With r²SCAN+rVV10, we obtain for a free-standing (111) film of 6 cation layers cut from polar orthorhombic (Pca21) ZrO2 (polar axis c, with 1 × (OH⁻ added on the positive face and H⁺ added on the negative face), doped with 2 N for O and 1 O vacancy per 46 Å² cell, dopants in the outermost cation layer at the polarization's positive face) (remark: not checked against measurements; includes a lasting rearrangement of the host; sensitive to the arrangement of H; the k-mesh can miss a band edge) an ionization potential (IP) on the positive-polarization side of 6.02 eV, an ionisation potential at the negatively polarised face of 5.81 eV, an electron affinity χ of the positively poled surface of 2.26 eV, an electron affinity E_vac − E_C on the side with negative bound polarization charge of 2.06 eV and a computed band gap (counting any surface states) of 3.76 eV.
With RPBE//rev-vdW-DF2, we obtain for the reaction Si3H8* → SiH3SiHSiH3* + H* on Si-terminated IrSi(011) (axes b < a < c) precovered with 4.4 PF3 per nm² (surface cell area 1.57 nm²) (remark: it binds differently on the clean surface; the clean surface's value is doubtful) a coverage-induced shift of the transition-state energy from its clean-surface value, both relative to the gas phase of 2.24 eV.
With ωB97M-V/SMD//B3LYP-D4, we obtain for Si(OH)3-OH(aq) hydrolysis via Si–O scission (cluster-continuum, 1 added explicit waters, pure H2O, addition–elimination via an adduct) (remark: this method missed its lab check) a gas-phase electronic term ΔE‡_gas of the Gibbs energy of activation at 25 °C of 39.6 kJ mol⁻¹, an implicit solvation term in ΔG‡ (25 °C) of 19.4 kJ mol⁻¹, a zero-point correction to the Gibbs free energy barrier at 25 °C of 5.8 kJ mol⁻¹, a thermal enthalpy contribution to the Gibbs free energy of activation at 25 °C of -6.7 kJ mol⁻¹ and a −TΔS‡ at 25 °C of 48.3 kJ mol⁻¹.
With dielectric-dependent range-separated hybrid r²SCAN, we obtain for OH on S's site in free-standing monolayer GeS (puckered) (remark: such values missed their lab check) a (+1/0) level relative to the valence band maximum of 1.62 eV, a (+1/0) level's depth below the conduction band minimum of 1.84 eV, a charge-state transition energy E(+1/0) on the absolute vacuum scale of -4.52 eV, a (0/-1) level relative to the valence band maximum of 2.15 eV, a (0/-1) level's depth below the conduction band minimum of 1.31 eV and a charge-state transition energy E(0/-1) on the absolute vacuum scale of -3.99 eV.
Calculations on a C atom (in C6H18N3Ta; bonded to 3 H and N; one of 6 alike) of the adsorbed product of the step O-H* + O-Ta(NMe2)4* → (O)2Ta(NMe2)3* + HNMe2 (earlier: Ta(NMe2)5 binds at O-H and loses NMe2 as HNMe2) on non-crystalline SiO2 carrying 4.1 OH per nm² of surface (adsorbed at a surface density of 0.69 × 10¹⁴ per cm²) with HSE06 ΔSCF on r²SCAN+rVV10 geometries (remark: not checked against measurements; one small patch, and a learned potential made the glass; the surface is metastable, as it has a lower form; the product may have lower forms) yield a ΔE_b C 1s relative to C bonded to 3 H and N in PDMAT vapor of 0.26 eV.
With HSE06 (partly with r²SCAN force constants) + T-matrix, we obtain for Co_In in ZB indium(III) phosphide (charge state -1, 3 unpaired electrons) (remark: not checked against measurements; the defect's scattering is probably a little low; a charged defect's resonance can depend on the cell's size; leaves out scattering by the defect's spin or reorientation) a lowest resonant phonon-scattering frequency, sharp or broad, from the scattering phase shifts of 3.0 THz.
Calculations on the Si_Hf–In_Hf pair in m-hafnium dioxide (charge 0, spin 1/2, about C1 symmetry, nucleus: In with 6 O at 2.09 to 2.32 Å, part of the defect, 2.95 Å from the atom with the most spin) with DD-PBE0 on HSE06 geometries (remark: a lower, rearranged state exists) yield an e²Qq/h of ¹¹⁵In of 276 MHz and a local spin population from Voronoi analysis of 0.002 electrons.
With r²SCAN, we obtain for an O atom (bonded to 1 In and 2 Ga; 3.41 Å from the defect) at interstitial H (charge -1; as H on metal; nearest metals Zn at 1.8 Å, In at 1.9 Å, Ga at 2.9 Å, Zn at 2.9 Å and In at 3.1 Å) in a-In–Ga–Zn–O with cation ratio In:Ga:Zn = 1:4:1 (remark: such values missed their lab check; a learned potential made the glass; usually not the lowest form at this charge) a ¹⁷O C_Q of 5.82 MHz and an EFG asymmetry parameter η of 0.39.
With optB86b-vdW on r²SCAN geometries, we obtain for palladium diffusion via vacancies in tantalum disilicide in P6222, No. 180 (replacing tantalum, with a tantalum-site vacancy as its partner) (remark: not checked against measurements; an upper bound; activation energies built on it missed their lab check) an activation energy for migration in three dimensions of 5.17 eV and an E_saddle,max (solute hops) − E_min (solute–vacancy pair) of 4.57 eV.
With LAK on r²SCAN geometries, we obtain for InSb (F-43m) with Zn on 3.12% of the In sites (4.5×10²⁰ cm⁻³) (periodic array of neutral dopants, at the undoped r2SCAN+rVV10 lattice, no spin-orbit coupling) (remark: not checked against measurements) an E_V(doped) − E_V(undoped) with the host cores aligned of 0.049 eV, a fraction of spectral weight preserved at the valence band edge of 99 %, a Zn contribution to the valence band maximum of 0.9 %, a CBM shift upon doping, with host-core alignment of 0.042 eV, an unfolded weight at the conduction band edge E_c of 100 % and a Zn contribution to the conduction band minimum of 1.1 %.
With PBEsol, we obtain for interstitial O at the asymmetric 104° grain boundary (2 -3 5)/(-1 0 -1) in MnP-type NiSi (site ranked 3 of 156 from the most stable by a learned potential, 0.79 solute atoms per nm²) (remark: not checked against measurements; the solute changed the boundary's structure; may depend on the cell's size) a segregation energy with the solute's ground-state site in bulk NiSi taken as zero (negative when bound) of -1.90 eV.
With r²SCAN molecular dynamics, we obtain for the recoil ejection of TiCl from the surface of (100) surface of TiN, initially bare, with 1.4 chlorine atoms added per square nanometer (recoil: 8.739 eV to whole TiCl, direction: outward normal, Ti-N bonds to surface: 5, depth of group's Ti below highest atom: 2.35 Å, cell: 0.71 nm², temperature: 0 K, one trajectory) a peak restoring force on the TiCl group of 4.27 eV/Å, an upward displacement of the TiCl at maximum restoring force of 1.28 angstrom, an ejection angle from the surface normal as the TiCl clears the surface of 10 °, an in-plane centre-of-mass kinetic energy of the TiCl group as it comes free of 0.01 eV, a kinetic energy of the TiCl group about its centre of mass as it comes free of 0.09 eV and an E_kin of the slab at the instant the ejected TiCl clears the surface of 0.76 eV.
With r²SCAN, we obtain for an O atom (bonded to 1 In, 1 Ga and 1 Zn; to 2 In, 1 Ga and 1 Zn without the defect; 3.61 Å from the defect) at interstitial H (charge -1; as a hydroxyl; nearest metals In at 2.6 Å, Ga at 2.8 Å, In at 2.9 Å, Ga at 3.0 Å and In at 3.1 Å) in a-In–Ga–Zn–O with cation ratio In:Ga:Zn = 2:3:1 (remark: not checked against measurements; a learned potential made the glass; metals trap two of the electrons, and in HSE06 such forms are almost never as stable as charge +1; includes a lasting rearrangement of the glass; without the cell's charged background, about 0.2 eV higher per unit of positive charge; with the core hole its sign may differ) an initial-state O 1s core-level binding energy shift relative to the O average in the defect-free film of -0.61 eV and an initial-state oxygen 1s core-electron binding energy minus that of the same atom without the defect of 0.00 eV.
Calculations on the reaction Ti(N(CH3)2)Cl2* → Ti(N(CH3)2)Cl* + Cl* on Si/Ti-terminated C54-TiSi2(131) (axes a < b < c) with r²SCAN+rVV10//rev-vdW-DF2 (remark: this method puts whole depositions too far uphill) yield a reaction energy with each species adsorbed separately of 0.06 eV.
Calculations on the H_i–Cl_S pair in zinc-blende ZnS in F-43m, No. 216 (charge 0, C2v symmetry, local vibrational mode: the 3rd highest of 4, a bend or wag of H across its bonds to Zn and Zn) with RPBE at r²SCAN's lattice yield an ω_harm (64-site cell, 1 k-point) of 653 cm^-1.
Calculations on an O atom (bonded to 3 Al at 1.73 to 1.86 Å; 2.7 Å from the defect's centre; 4.4 Å into the amorphous Al2O3 from the interface) at an O vacancy with added H (charge +3; 2.6 Å into the amorphous Al2O3 from the interface) in a stack of all-amorphous Al2O3-on-InGaZn4O7 stack with HSE06 ΔSCF (remark: atoms' shifts narrowly missed their lab check; one small model of the interface; includes a wider rearrangement of the stack; atoms move off their sites; the passivant doesn't stay bonded at the defect) yield an O 1s core-level shift (CLS) referenced to the same atom in the defect-free cell of 1.55 eV.
Calculations on Pd_Nb in ferroelectric LN in R3c, No. 161 with DD-RSH-CAM (remark: a further charge may be stable) yield a lower limit of the stable charge states of -4 e.
With PBEsol ΔSCF on r²SCAN+rVV10 geometries, we obtain for a C atom (bonded to 3 C, and to Mo of the surface) of intact adsorbed (2,4-dimethylpentadienyl)(ethylcyclopentadienyl)ruthenium on bare Mo(110) (coverage 0.89 per nm²) (remark: not checked against measurements; partly dissociated, with a bond stretched by over 18%) a core-level C 1s binding-energy shift (relative to C bonded to 3 C and Ru in gaseous Ru(EtCp)(dmpd), 1.43, 1.43, 1.51 and 2.15 Å from its heavy neighbours, after adding the adsorbate-free surface's work function) of -1.34 eV.
Calculations on the removal of one surface atom as AsH3(g) on initially bare GaAs(110), after adsorbing 11.8 H per nm² (1.35 nm² cell) with HSE06//r²SCAN+rVV10 (remark: not checked against measurements; a rebuilt layer, which a real surface needn't reach; an upper bound) yield a removal energy at the easiest site found, with any ligands taken from the surface of 1.31 eV.
With rev-vdW-DF2//r²SCAN+rVV10, we obtain for the reaction SrI* + F* + HI(g) → SrI2* + HF(g) at a top Sr atom (originally bonded to 7 F) on SrF2 (111) (1.29 nm² surface cell) (remark: not checked against measurements; a state may be metastable) a reaction energy of ligand uptake of 0.09 eV.
With DD-PBE0 on HSE06 geometries, we obtain for Hg_Al in corundum (aluminium oxide) (charge 0, spin 1/2, about C1 symmetry, nucleus: Hg with 6 O at 2.05 to 2.31 Å, part of the defect, 2.2 Å from the atom with the most spin) (remark: the isotropic part lacks core polarization) an isotropic ¹⁹⁹Hg hyperfine coupling a of -1632 MHz and an anisotropic ¹⁹⁹Hg hyperfine constant b (A∥ = a + 2b) of 146 MHz.
Calculations on the recoil ejection of F from the surface of rearranged amorphous InGaZnO4 with OH, then modified by replacing OH with F (1.7 per nm²) (fluorine at a depth of 0.55 Å from the slab's highest atom, attached through 1 F–In bond, recoiling perpendicularly outward, 0 K, 1.16 nm² cell) with r²SCAN molecular dynamics (remark: not checked against measurements; the fragment may still share charge with the slab where its flight was stopped; a learned potential made the glass; from the kinematics of one elastic head-on hit from behind, so not a sputtering threshold) yield an incident He ion energy E_i at which T_max reaches the recoil threshold of 9.96 eV, an incident Ne ion energy E_i at which T_max reaches the recoil threshold of 5.73 eV, an incident Ar ion energy E_i at which T_max reaches the recoil threshold of 6.55 eV, an incident Kr ion energy E_i at which T_max reaches the recoil threshold of 9.50 eV, an incident Xe ion energy E_i at which T_max reaches the recoil threshold of 13.0 eV and a min. e-beam energy for threshold recoil of 47.4 keV.
With PBEsol, we obtain for the band of the antisymmetric N-C stretch of CH3 bonded to N (3 modes per cell) at the reacting site after the step Si-H* + Hf(NMe2)4 → Si-Hf(NMe2)3* + HNMe2 on Si0.5Ge0.5(100)-(2×1), with one H on each dimer atom (1.2 nm² cell) (remark: one random arrangement of the alloy; the product may have lower forms) a harmonic vibrational frequency (intensity-weighted average) of 1181 cm^-1.
Calculations on the reaction HCOOH* → HCOO* + H* on Ru(0001) precovered with 2.9 PF3 per nm² (1.02 nm² cell) with r²SCAN+rVV10//rev-vdW-DF2 (remark: the same calculation in rev-vdW-DF2 missed its lab check on clean surfaces' barriers; any barrier to entering the layer is left out) yield an E_a,app (from the gas-phase reactant) of -0.78 eV.
Calculations on Al0.75Sc0.25N (wurtzite, compensated vacancies, cation sites 2.08% vacant, N sites 2.08% vacant) (fully relaxed, one Al35Sc12N47 SQS, uniform switching through the layered hexagonal (P6_3/mmc) structure) with r²SCAN (remark: not checked against measurements) yield a ferroelectric switching energy barrier of 100.6 meV per formula unit and a reaction energy of polarization switching, E_final − E_initial, without dopant rearrangement of 2.0 meV per formula unit.
With binary-encounter-Bethe (BEB) theory on G0W0 levels//ωB97X-D3(BJ), we obtain for gaseous SnMe2(OMe)2 (name: dimethoxodimethyltin) (remark: this method missed its lab check) a maximum total electron-impact ionization cross section of 20.0 Å².
Calculations on the Si_B–C_N pair in cubic boron nitride (charge 0, atom: Si with 1 C at 1.69 Å and 3 N at 1.70 Å, part of the defect) with PBEsol ΔSCF on r²SCAN geometries (remark: such values missed their lab check; the frozen core may make Si's shifts 10 to 20% too large) yield a Si 2p BE shift referenced to the silicon-on-boron defect with charge +1 of -1.79 eV.
With r²SCAN, we obtain for a V_N–F pair near the Si3N4/GaN heterointerface on the polar faces (depth 5.1 Å in a-Si3N4 from interface 1 with the Ga face (0001) of GaN) (remark: one site in one model; includes a wider rearrangement of the stack; not checked against measurements) an energy required to remove the F atom to a free neutral atom at fixed defect charge +1 of 2.17 eV, an energy required to remove the F atom to a free neutral atom at fixed defect charge 0 of 2.19 eV, an E_b vs. free F atom (E_F = E_v + E_g/2 in GaN, > 0 if bound) of 4.14 eV and a binding energy relative to an isolated F atom with the Fermi level at the conduction band minimum of GaN (positive = bound) of 2.48 eV.
Calculations on the splitting of surface-bound H2O2 into surface-bound OOH and one hydrogen adatom on rhodium (111) precovered with methylcyclopentadienyl at an areal density of 1.9 nm⁻² (surface cell area 1.57 nm²) with harmonic transition-state theory on RPBE//rev-vdW-DF2 (remark: an adsorbed state may be short-lived) yield a log10 of the backward rate constant in site⁻¹ s⁻¹ at 300 °C and unit coverages of 7.3.
Calculations on an O atom (bonded to 4 Zn; 2.96 Å from the defect) at an O vacancy with one H 3.4 Å away (charge -1; as H on metal; the missing O was bonded to 4 Zn; the metals nearest to the vacant site are In at 1.8 Å, Zn at 1.9 Å, Zn at 1.9 Å, Zn at 2.7 Å and Zn at 3.1 Å) in In-Zn-O in the amorphous phase (In:Zn at. ratio 1:3) with r²SCAN (remark: not checked against measurements; a learned potential made the glass; it may ionize in a larger cell; metals trap two of the electrons, and in HSE06 such forms are almost never as stable as charge +1; without the cell's charged background, about 0.2 eV higher per unit of positive charge; with the core hole its sign may differ) yield an initial-state O 1s core-level binding energy shift relative to the O average in the defect-free film of -0.07 eV and an initial-state oxygen 1s core-electron binding energy minus that of the same atom without the defect of 0.29 eV.
With r²SCAN on HSE06 geometries, we obtain for Hg on Mg's site in MgO in Fm-3m (charge +1, spin 1/2, about D4h symmetry, nucleus: Mg with 6 O at 2.06 to 2.14 Å, 3.03 Å from the atom with the most spin, mean of 4 alike) an e²qQ/h for ²⁵Mg of 1.89 MHz and a local spin population from Voronoi analysis of -0.003 electrons.
With PBEsol on HSE06 geometries, we obtain for an O vacancy with added H (charge +1; at the SiO2/HfO2 interface nearest the channel's upper face; nearest its centre are H at 0.0 Å, Si at 1.5 Å and O at 2.5 Å) in a stack of HfO2/SiO2/Si(001) stack with La doping in the dielectric (remark: atoms' shifts narrowly missed their lab check; one small model of the interface; includes a wider rearrangement of the stack; atoms move off their sites) a change in initial-state Si 2p binding energy caused by the defect at one atom 1.5 Å from its centre of -0.04 eV, an initial-state O 1s core-level shift (CLS) in binding energy due to the defect for a single atom at 2.5 Å from its centre (lower in value of 2 inequivalent sites there) of 0.48 eV, a defect-induced ΔE_B(O 1s) (initial state, one atom 2.5 Å from the defect center, higher of 2 distinct values there) of 0.84 eV, a change in initial-state O 1s binding energy caused by the defect at one atom 2.6 Å from its centre of 0.86 eV, a change in initial-state O 1s binding energy caused by the defect at one atom 2.8 Å from its centre of 0.50 eV and a change in initial-state O 1s binding energy caused by the defect at one atom 3.0 Å from its centre of 0.28 eV.